First-principles data

DFT-PBEsol run on triclinic SnGeSi2O8 (space group P1) (remark: doubtful: the cell and its end members may not have kept one structure) finished: formation energy referenced to the P21 phases of GeSiO4 and SnSiO4 = 10.20 meV per atom